Simulation summary

formula  symmetry  method  Nb–O nearest-neighbor distance [Å]  Gd–O nearest-neighbor distance [Å]  Nb–S nearest-neighbor distance [Å]  Gd–S nearest-neighbor distance [Å]
Gd3NbO4S3  Pna21  DFT-r2SCAN  1.90  2.27  2.60  2.76